HSE06 gives V_Cd⁰ in Sr2CdO3 in Imm2, no. 44 (30 atoms/cell) a calculated widest gap near the Fermi level of 2.588 eV, a calculated gap between filled and empty levels of 0.463 eV, a net spin moment of the cell of 2 μB and a largest spin moment on one atom of 0.267 μB. HSE06 predicts that a CaSnF6(001) slab in Fm-3m, no. 225 (12.7 Å thick) has an electron affinity of 3.52 eV.